Formula, Symmetry, System, Theory, Remark, Result
amorphous Ga-Zn oxide (Ga:Zn = 5:1), -, "O atom (bonded to 3 Ga and 1 Zn; 2.39 Å from the defect) at an O vacancy holding one H (charge +1; as H on metal; the missing O was bonded to 3 Ga; nearest metals Ga at 1.7 Å, Ga at 2.7 Å, Ga at 2.8 Å, Ga at 3.1 Å and Ga at 3.4 Å)", DFT-r2SCAN, "not checked against measurements; a learned potential made the glass; without the cell's charged background, about 0.2 eV higher per unit of positive charge; with the core hole its sign may differ", O 1s BE shift (initial state only) vs. mean O BE of the defect-free film 0.04 eV; initial-state O 1s core-level binding energy shift relative to the same atom in the defect-free structure 0.10 eV
amorphous In-Ga-Zn-O (In:Ga:Zn = 2:1:3), -, "In atom (bonded to 6 O at 2.08 to 2.30 Å), non-defective cell, melt-quench realization 6", HSE06 on r2SCAN geometries, "such values missed their lab check, which had only other elements; a learned potential made the glass", indium-115 quadrupolar coupling C_Q -260 MHz
aqueous cleavage of the Si-H bond of Si(OSiH3)(SiH3)2-H (a cluster model of silicon's native oxide) by HF with H3O⁺, -, "3 extra explicit H2O, [preassociated etchant] = 1 M, associative mechanism", ωB97M-V/SMD//B3LYP-D4, this method missed its lab check, ΔE_el(separated reactants → product complex) -101.9 kJ mol⁻¹
adsorbed platinum cluster of 3 atoms on single-layer MoTe2, -, "most favorable adsorption geometry found, cluster unreacted with the surface", r2SCAN+rVV10, this method missed its lab check, "energy gain per atom on clustering of isolated adatoms (positive if clustering is favorable) 0.25 eV; detachment energy of one atom to an isolated adatom 0.80 eV; energy per metal atom referenced to the bulk phase of the metal 2.24 eV; per-atom atomization energy of the supported cluster, to free atoms and the bare surface 3.87 eV"
gaseous Ni(CO)2(PF3), -, name: dicarbonyl(trifluorophosphine)nickel, G0W0@ωB97X-D3(BJ)//ωB97X-D3(BJ), not checked against measurements, "electron binding energy of occupied level 13, numbered downward from the highest with degenerate levels taken together 19.5 eV; electron binding energy of occupied level 14, numbered downward from the highest with degenerate levels taken together 22.6 eV; electron binding energy of occupied level 15, numbered downward from the highest with degenerate levels taken together 35.2 eV; electron binding energy of occupied level 16, numbered downward from the highest with degenerate levels taken together 38.3 eV; electron binding energy of occupied level 17, numbered downward from the highest with degenerate levels taken together 39.8 eV"
amorphous In-Ga-Zn-O (In:Ga:Zn = 3:2:1), -, "In atom (with a share of the trapped electrons; neighbours O at 2.13, 2.14, 2.35, 2.37 and 2.48 Å; nearest metal In at 2.98 Å; 5.54 Å from the defect) at interstitial H (charge -1; as a hydroxyl; nearest metals Ga at 2.5 Å, Ga at 2.6 Å, Ga at 2.6 Å, In at 2.8 Å and In at 2.8 Å)", HSE06 ΔSCF on r2SCAN geometries, "not checked against measurements; a learned potential made the glass; it may ionize in a larger cell; metals trap two of the electrons, and in HSE06 such forms are almost never as stable as charge +1; includes a lasting rearrangement of the glass; without the cell's charged background, about 0.2 eV higher per unit of positive charge", "In 3d chemical shift in binding energy, referenced to the average of all In sites in the defect-free film -0.52 eV"
4H-silicon carbide, -, "complex formed by a vanadium-for-Si substitution and F at an interstitial site, 4H polytype, charge -1, spin 1/2, on the hexagonal site of Si, about Cs symmetry, nucleus: Si with 4 C at 1.89 to 1.91 Å, 3.11 Å from the atom with the most spin, mean of 2 alike", PBEsol on HSE06 geometries, a mean over unlike nuclei or directions; the isotropic part lacks core polarization, ²⁹Si isotropic hyperfine coupling constant -3.16 MHz; axial spin-dipolar term b of the ²⁹Si A-tensor (A∥ = a_iso + 2b) -0.78 MHz
"AlN(0001) at θ(F) = 0.75 ML with respect to top-layer Al, with 4.0 × 10¹⁴ HF cm⁻² adsorbed", -, 1.00 nm² surface cell, r2SCAN+rVV10, "a rebuilt layer, which a real surface needn't reach; the polar slab has an unscreened field", surface-modification-induced change in vacuum level relative to the electrostatic potential at the slab center 0.55 eV
unsupported (0001) nanosheet of 7 cation layers taken from the wurtzite polymorph of GaN (P6_3mc), -, "2×2 surface cell, positive face with 3 OH⁻ added, negative face with 3 H⁺ added, 1 Al replacing Ga per 35 Å² cell, located in the positive face's outermost cation layer", one-shot HSE06 on r2SCAN+rVV10 orbitals and geometries, not checked against measurements, solution energy (taking up wurtzite AlN and giving off wurtzite GaN) -0.478 eV per Al
monoclinic zirconium dioxide, P2_1/c, "Ti–vacancy defect pair (Ti_Zr–V_O), charge +1, spin 1/2, on the O site with 3 Zr at a mean 2.09 Å, about C1 symmetry, nucleus: Ti with 6 O at 1.95 to 2.33 Å, part of the defect and with the most spin", DD-PBE0 on HSE06 geometries, not checked against measurements, C_Q(⁴⁷Ti) -37.7 MHz
NH3* + Cl* -> NH2* + HCl* on Si/Ti-terminated Ti5Si3 (0001), -, -, harmonic transition-state theory on r2SCAN+rVV10//rev-vdW-DF2, "the same calculation in rev-vdW-DF2 missed its lab check on barriers; run without spin, with rev-vdW-DF2's change with spin added; the program warned about an electronic state", "log10 of the site-normalized forward rate constant in s⁻¹ at unit coverages, 200 °C -11.5; log10 of the site-normalized forward rate constant in s⁻¹ at unit coverages, 300 °C -7.1; log10 of the site-normalized forward rate constant in s⁻¹ at unit coverages, 400 °C -4.0; log10 of the reverse reaction rate per site in s⁻¹ at unit coverages and 300 °C 9.3"
a (111) superlattice of perovskite BaTiO3 and BaZrO3, -, "3 and 1 cation planes in turn, stress-free, space group Cm, pseudocubic axes a ≤ b ≤ c", r2SCAN+rVV10, not checked against measurements; functionals give different space groups, unit cell parameter a 4.037 angstrom; b 4.040 angstrom; c 4.056 angstrom; V/f.u. 66.17 Å³; mean metal–anion–metal bridging angle between octahedra 174.9 degrees; largest departure of a unit-cell angle from 90° 0.1 degrees
"hydroxylated α-cristobalite SiO2(101) (single silanols, 4.9 OH/nm²)", -, "reaction O-SiH(NMe2)2* + NH3 → O-Si(NH2)(NMe2)2* + H2 (co-reactant's ligand exchange; following O-H* + SiH(NMe2)3 → O-SiH(NMe2)2* + HNMe2; the grafted Si is bonded to one O of the surface), 1.63 nm² supercell", rev-vdW-DF2//r2SCAN+rVV10, not checked against measurements, initial-state adsorption energy ΔE_ads (negative if energetically favourable) -0.62 eV; E_rxn (non-interacting reactants to non-interacting products) -0.57 eV; energy of the separated products relative to the separated reactants for the best site identified -0.68 eV; pre-desorption reaction energy E_rxn (vs. separated reactants) -0.08 eV
"initially bare Ge(100), with buckled dimers (p(2×2)), after adsorbing 7.8 I per nm²", -, "removal of one surface atom as GeI3(g), 1.28 nm² cell", rev-vdW-DF2//r2SCAN+rVV10, "not checked against measurements; a rebuilt layer, which a real surface needn't reach; an upper bound", "ΔE_removal at the most favorable site found, with any ligands drawn from the surface 1.86 eV"
amorphous In-Ga mixed oxide with a molar In-to-Ga ratio of 1:2, -, "O atom (bonded to 1 In and 2 Ga at 1.87 to 2.05 Å), non-defective cell, melt-quench realization 7", HSE06 on r2SCAN geometries, such values missed their lab check; a learned potential made the glass, ¹⁷O QCC (C_Q) 4.97 MHz
the reaction RhCl(CO)2* → RhCl(CO)* + CO* on Rh(211) precovered with 7.5 O per nm², -, 1.07 nm² cell, optB88-vdW//rev-vdW-DF2, "the same calculation in rev-vdW-DF2 missed its lab check on clean surfaces' barriers; the barrier may be too high, as the path starts above the reactants' lowest state; the layer rearranges into a higher form than its reference, and a lower one may exist", "apparent activation energy relative to the gas-phase reactant -2.18 eV; ΔE_a,app (covered − clean), with gas-phase reference states 2.09 eV"